Benchmark for Mn3O4 (Fd-3m)

Lattice constant a: experiment: 8.64 Å (cubic spinel (β), 1543 K) | calculated: GGA-PBEsol 8.203 Å